Simulation summary

When random substitution of titanium by silicon in titanium disilicide (Fddd) (9% of Ti sites, equivalent to 2.9 per 100 total lattice sites, no thermal vibrations, isotropic average) is calculated with PBEsol + Kubo-Greenwood (remark: not checked against measurements), the ρ_res is 57.2 uOhm cm and the ρ_res/c (c = defect concentration) is 20 μΩ cm per % of sites.
When random substitution of aluminum by nickel in Ni₂Al₃ (P-3m1) (5% of Al sites, equivalent to 3.0 per 100 total lattice sites, no thermal vibrations, isotropic average) is calculated with PBEsol + Kubo-Greenwood (remark: not checked against measurements; over 15% unsure, as the sampled cells differ), the ρ_res is 37.8 uOhm cm and the ρ_res/c (c = defect concentration) is 13 μΩ cm per % of sites.
We ran LDA + Kubo-Greenwood on PBEsol geometries on random substitution of nitrogen by chlorine in ditungsten nitride (I4₁/amd) (9% of N sites, equivalent to 3.1 per 100 total lattice sites, no thermal vibrations, isotropic average) (remark: not checked against measurements; a cell changed shape, which a film might not allow) and found that its ρ_res is 87.8 uOhm cm and its ρ_res/c (c = defect concentration) is 28 μΩ cm per % of sites.
When random substitution of nitrogen by carbon in tantalum heminitride (P-3m1) (18% of N sites, equivalent to 6.1 per 100 total lattice sites, no thermal vibrations, isotropic average) is calculated with LDA + Kubo-Greenwood on PBEsol geometries (remark: not checked against measurements; the extrapolation to zero broadening is over 20% unsure; may be somewhat high, as the method gives the perfect crystal a resistivity too), the ρ_res is 4.0 uOhm cm and the ρ_res/c (c = defect concentration) is 0.66 μΩ cm per % of sites.
When a random distribution of interstitial oxygen in moly disilicide (I4/mmm) (12.2 defects per 100 lattice sites, static lattice, directionally averaged) is calculated with r2SCAN + Kubo-Greenwood on PBEsol geometries (remark: not checked against measurements; the cells have too few levels near the Fermi level for a sure extrapolation; the true value may be far higher, owing to localization; it may even be an insulator; the host has few or slow carriers, so it may be off severalfold; a cell changed shape, which a film might not allow; not fully relaxed), the ρ_res is 1090 uOhm cm and the ρ_res/c (c = defect concentration) is 90 μΩ cm per % of sites.
When random substitution of aluminum by molybdenum in Al₅Mo (R-3c) (8% of Al sites, equivalent to 6.2 per 100 total lattice sites, no thermal vibrations, isotropic average) is calculated with PBEsol + Kubo-Greenwood (remark: not checked against measurements; the true value may be far higher, owing to localization), the ρ_res is 302 uOhm cm and the ρ_res/c (c = defect concentration) is 48 μΩ cm per % of sites.
When random substitution of silicon by carbon in cobalt disilicide (Fm-3m) (18% of Si sites, equivalent to 12.1 per 100 total lattice sites, no thermal vibrations, isotropic average) is calculated with r2SCAN + Kubo-Greenwood on PBEsol geometries (remark: not checked against measurements; the true value may be far higher, owing to localization; the lattice partly rebuilt itself on relaxing; not fully relaxed), the ρ_res is 361 uOhm cm and the ρ_res/c (c = defect concentration) is 30 μΩ cm per % of sites.
When random substitution of aluminum by lutetium in Al₂Lu (Fd-3m) (9% of Al sites, equivalent to 5.9 per 100 total lattice sites, no thermal vibrations, isotropic average) is calculated with r2SCAN + Kubo-Greenwood on PBEsol geometries (remark: not checked against measurements), the ρ_res is 126 uOhm cm and the ρ_res/c (c = defect concentration) is 21 μΩ cm per % of sites.
When random substitution of tungsten by silicon in tungsten monocarbide (P-6m2) (6% of W sites, equivalent to 2.9 per 100 total lattice sites, no thermal vibrations, isotropic average) is calculated with LDA + Kubo-Greenwood on PBEsol geometries (remark: not checked against measurements), the ρ_res is 218 uOhm cm and the ρ_res/c (c = defect concentration) is 74 μΩ cm per % of sites.
We ran PBEsol + Kubo-Greenwood on anti-site disordering in zirconium trialuminide (I4/mmm) (D0₂₃-type, degree of long-range order 0.74 on a scale from 0 (random) to 1 (ordered), no phonons, directionally averaged) (remark: not checked against measurements) and found that its ρ_res is 147 uOhm cm.
We ran LDA + Kubo-Greenwood on PBEsol geometries on random vacancies on the Mo sublattice of Mo₃Al (Pm-3n) (4% of Mo sites, equivalent to 3.1 per 100 total lattice sites, no thermal vibrations, isotropic average) (remark: not checked against measurements) and found that its ρ_res is 134 uOhm cm and its ρ_res/c (c = defect concentration) is 43 μΩ cm per % of sites.
When randomly placed interstitial O atoms in W (Im-3m) (6.0 per 100 lattice sites, atoms at rest, averaged over directions) is calculated with PBEsol + Kubo-Greenwood (remark: not checked against measurements; spin-orbit coupling, which is left out, would probably raise it), the ρ_res is 49.6 uOhm cm and the ρ_res/c (c = defect concentration) is 8.3 μΩ cm per % of sites.
We ran PBEsol + Kubo-Greenwood on random substitution of aluminum by iridium in IrAl (Pm-3m) (6% of Al sites, equivalent to 2.8 per 100 total lattice sites, no thermal vibrations, isotropic average) (remark: not checked against measurements; spin-orbit coupling, which is left out, would probably raise it; a cell changed shape, which a film might not allow) and found that its ρ_res is 124 uOhm cm and its ρ_res/c (c = defect concentration) is 44 μΩ cm per % of sites.
When random substitution of tantalum by phosphorus in elemental tantalum (Im-3m) (6.0 defects per 100 lattice sites, static lattice, directionally averaged) is calculated with r2SCAN + Kubo-Greenwood on PBEsol geometries (remark: not checked against measurements), the ρ_res is 44.6 uOhm cm and the ρ_res/c (c = defect concentration) is 7.4 μΩ cm per % of sites.
When random substitution of nitrogen by chlorine in dimolybdenum nitride (I4₁/amd) (9% of N sites, equivalent to 3.1 per 100 total lattice sites, no thermal vibrations, isotropic average) is calculated with PBEsol + Kubo-Greenwood (remark: not checked against measurements; the perfect host distorts too; even the perfect host changes shape in PBEsol, so it may not keep this structure; not fully relaxed), the ρ_res is 92.1 uOhm cm and the ρ_res/c (c = defect concentration) is 29 μΩ cm per % of sites.
When randomly placed Al atoms on Pd sites in PdAl (P213) (6.2 per 100 lattice sites, or 12% of the Pd sites, atoms at rest, averaged over directions) is calculated with r2SCAN + Kubo-Greenwood on PBEsol geometries (remark: not checked against measurements; over 15% unsure, as the sampled cells differ), the ρ_res is 72.7 uOhm cm and the ρ_res/c (c = defect concentration) is 12 μΩ cm per % of sites.
We ran r2SCAN + Kubo-Greenwood on PBEsol geometries on random substitution of nickel by silicon in nickel disilicide (Fm-3m) (36% of Ni sites, equivalent to 12.1 per 100 total lattice sites, no thermal vibrations, isotropic average) (remark: not checked against measurements; the lattice partly rebuilt itself on relaxing; a cell changed shape, which a film might not allow) and found that its ρ_res is 125 uOhm cm and its ρ_res/c (c = defect concentration) is 10 μΩ cm per % of sites.
When RhAl in the amorphous state (quenched from the liquid, stationary atoms) is calculated with PBEsol + Kubo-Greenwood (remark: the same calculation in r2SCAN missed its lab check on glasses; a learned potential made the glass), the electrical resistivity in the T → 0 limit is 175 uOhm cm.
We ran PBEsol + Kubo-Greenwood on random substitution of nitrogen by chlorine in zirconium(III) nitride (Fm-3m) (24% of N sites, equivalent to 12.0 per 100 total lattice sites, no thermal vibrations, isotropic average) (remark: not checked against measurements) and found that its ρ_res is 77.0 uOhm cm and its ρ_res/c (c = defect concentration) is 6.4 μΩ cm per % of sites.
We ran LDA + Kubo-Greenwood on PBEsol geometries on random vacancies on the Si sublattice of palladium monosilicide (Pnma) (12% of Si sites, equivalent to 6.2 per 100 total lattice sites, no thermal vibrations, isotropic average) (remark: not checked against measurements; a cell changed shape, which a film might not allow) and found that its ρ_res is 94.0 uOhm cm and its ρ_res/c (c = defect concentration) is 15 μΩ cm per % of sites.
When Mo₆₅Al₃₅ in the amorphous state (quenched from the liquid, stationary atoms) is calculated with LDA + Kubo-Greenwood on PBEsol geometries (remark: the same calculation in r2SCAN missed its lab check on glasses; a learned potential made the glass), the electrical resistivity in the T → 0 limit is 152 uOhm cm.
We ran LDA + Kubo-Greenwood on PBEsol geometries on random substitution of tantalum by silicon in tantalum(III) nitride (P-6m2) (24% of Ta sites, equivalent to 11.8 per 100 total lattice sites, no thermal vibrations, isotropic average) (remark: not checked against measurements; unreliable and perhaps mostly an artifact, as the method gives even the perfect crystal a sizable resistivity; the host has few or slow carriers, so it may be off severalfold; many defects may have changed form on relaxing) and found that its ρ_res is 532 uOhm cm and its ρ_res/c (c = defect concentration) is 45 μΩ cm per % of sites.
We ran r2SCAN + Kubo-Greenwood on PBEsol geometries on randomly placed Lu vacancies in Al3Lu (Pm-3m) (5.8 per 100 lattice sites, or 23% of the Lu sites, atoms at rest, averaged over directions) (remark: not checked against measurements) and found that its ρ_res is 52.2 uOhm cm and its ρ_res/c (c = defect concentration) is 9.0 μΩ cm per % of sites.
When random substitution of aluminum by copper in CuAl (C2/m) (6% of Al sites, equivalent to 3.0 per 100 total lattice sites, no thermal vibrations, isotropic average) is calculated with PBEsol + Kubo-Greenwood (remark: not checked against measurements; the extrapolation to zero broadening is over 20% unsure; may be somewhat high, as the method gives the perfect crystal a resistivity too), the ρ_res is 6.3 uOhm cm and the ρ_res/c (c = defect concentration) is 2.1 μΩ cm per % of sites.
When anti-site disordering in trichromium silicide (Pm-3n) (LRO parameter 0.75, ordered = 1, random = 0, no phonons, orientation-averaged) is calculated with r2SCAN + Kubo-Greenwood on PBEsol geometries (remark: not checked against measurements), the ρ_res is 101 uOhm cm.
We ran LDA + Kubo-Greenwood on PBEsol geometries on Mo₈₀Al₂₀ in the amorphous state (quenched from the liquid, stationary atoms) (remark: the same calculation in r2SCAN missed its lab check on glasses; one sample is partly crystalline; not fully relaxed; a learned potential made the glass) and found that its electrical resistivity in the T → 0 limit is 121 uOhm cm.
We ran PBEsol + Kubo-Greenwood on random substitution of aluminum by zirconium in ZrAl (Cmcm) (12% of Al sites, equivalent to 6.2 per 100 total lattice sites, no thermal vibrations, isotropic average) (remark: not checked against measurements) and found that its ρ_res is 132 uOhm cm and its ρ_res/c (c = defect concentration) is 21 μΩ cm per % of sites.
When anti-site disordering in platinum monosilicide (Pnma) (LRO parameter 0.76, ordered = 1, random = 0, no phonons, orientation-averaged) is calculated with LDA + Kubo-Greenwood on PBEsol geometries (remark: not checked against measurements; the perfect host distorts too; part may come from the host's own distortion; the lattice partly rebuilt itself on relaxing; a cell changed shape, which a film might not allow), the ρ_res is 202 uOhm cm.
When anti-site disordering in titanium monosilicide (Pnma) (LRO parameter 0.50, ordered = 1, random = 0, no phonons, orientation-averaged) is calculated with r2SCAN + Kubo-Greenwood on PBEsol geometries (remark: not checked against measurements; run without spin, though such a defect may be magnetic; the lattice partly rebuilt itself on relaxing; a cell changed shape, which a film might not allow), the ρ_res is 193 uOhm cm.
We ran r2SCAN + Kubo-Greenwood on PBEsol geometries on anti-site disordering in HfAl (Cmcm) (LRO parameter 0.00, ordered = 1, random = 0, no phonons, orientation-averaged) (remark: not checked against measurements; the lattice partly rebuilt itself on relaxing; a cell changed shape, which a film might not allow) and found that its ρ_res is 187 uOhm cm.
We ran PBEsol + Kubo-Greenwood on random substitution of rhodium by silicon in rhodium monosilicide (Pnma) (6% of Rh sites, equivalent to 3.0 per 100 total lattice sites, no thermal vibrations, isotropic average) (remark: not checked against measurements; may be somewhat high, as the method gives the perfect crystal a resistivity too; the host has few or slow carriers, so it may be off severalfold; a cell changed shape, which a film might not allow) and found that its ρ_res is 121 uOhm cm and its ρ_res/c (c = defect concentration) is 40 μΩ cm per % of sites.
We ran PBEsol + Kubo-Greenwood on random vacancies on the Ti sublattice of titanium trialuminide (I4/mmm) (D0₂₂ structure, 12.0 defects per 100 lattice sites, i.e. 48% of the Ti sublattice, static lattice, directionally averaged) (remark: not checked against measurements; many defects may have changed form on relaxing; a cell changed shape, which a film might not allow) and found that its ρ_res is 120 uOhm cm and its ρ_res/c (c = defect concentration) is 10 μΩ cm per % of sites.